Computed values

| Compound | Space group | System | Functional | Remark | Highest zone-center phonon [cm⁻¹] |
|---|---|---|---|---|---|
| Ba2ZnF6 | P-3m1 | -1.5% uniaxial strain along [0001] | DFT (PBEsol) | without LO-TO splitting | 446 |